hexagonal Al₂SbCl (P6̄m2, hexagonal) (in the unit cell of Tl₂SbCl) was studied in rev-vdW-DF2, where its calculated energy band gap equals 0.00 eV.
Within PBE, CoCuAl (P3m1) is found to have an electronic DOS in a window of about ±0.2 eV centered on the Fermi energy of 0.827 states/eV per atom, a Fermi velocity averaged over the Fermi surface of 2.603 10⁵ m/s, a degree of spin polarisation around E_F of -47.65 % and a maximum local spin moment of 1.049 Bohr magnetons.
Within PBE, monoclinic SnGe₃O₈ (C2/m, monoclinic) ((001) biaxial strain, ε = -1%) is found to have a cell volume per atom of 10.3 Å^3/atom.
Experiment gives GaP (F-43m) a bulk modulus of 91.43 GPa. 3C-GaP was studied in PBEsol, where its K_0 equals 85 GPa.
Within Stillinger-Weber (force field), trigonal Hg₆SSe₅ (P3m1, trigonal) is found to have a Voigt–Reuss–Hill shear modulus of 19.61 GPa, a Young's modulus (Voigt–Reuss–Hill average) of 52.48 GPa, an elastic constant C11 of 81.89 GPa, an elastic constant C12 of 42.42 GPa, an elastic constant C13 of 38.22 GPa and an elastic constant C33 of 85.59 GPa.
hexagonal InCsO₂ (P6₃/mmc, hexagonal) (8 GPa) was studied in r2SCAN, where its directional harmonic mean hole mass ⟨1/m_h*⟩⁻¹ equals 1.081 m0.
Within PBE+D3(BJ), rhombohedral NbSSe (R3m, rhombohedral) is found to have an electronic DOS in a window of about ±0.2 eV centered on the Fermi energy of 0.886 states/eV per atom and a Fermi velocity averaged over the Fermi surface of 2.316 10⁵ m/s.
In the lab, MoN (phase not stated) shows a formation enthalpy of -70 kJ/mol. WC-type MoN (P6̄m2, hexagonal) was studied in PBEsol, where its E_form equals -0.52 eV/atom.
Within PBEsol, trigonal AlB₂N₃ (P3m1, trigonal) is found to have a static relative permittivity of 9.1.
Within PBEsol, tetragonal TiHfSr₂O₆ (P4/mmm, tetragonal) (15 GPa) is found to have an average electron effective mass of 0.57 m0.
Measurements on unstrained SiC (4H, P63mc) find a band gap of 3.26 eV (indirect). 4H-SiC (P63mc) (+1.5% biaxial strain in the (0001) plane, other dimensions held) was studied in HSE06@PBE, where its calculated energy band gap equals 3.15 eV.
Within PBEsol, trigonal Cd₃Mg₃S₅Se (P3m1, trigonal) is found to have a calculated direct band gap of 1.182 eV.
Within PET-OMAD-S (machine-learned potential), tetragonal SnInCu₆ (P4/mmm, tetragonal) ((001)-plane biaxial strain: +1%, cell clamped out of plane) is found to have a ΔE vs. the undeformed cell of 2.076 meV atom⁻¹ and an average in-plane normal stress (+ tensile, − compressive) of 2.348 GPa.
tetragonal HgAu₂SiTe₄ (I4̄2m, tetragonal) was studied in PBEsol, where its cell volume per atom equals 30.5 Å^3/atom.
Within PBEsol, rhombohedral Cu₆YLu (R3̄m, rhombohedral) is found to have a cell volume per atom of 16.1 Å^3/atom.
Within PBE, tetragonal HgPbS₂ (P4̄m2, tetragonal) is found to have an E_form of -0.22 eV/atom.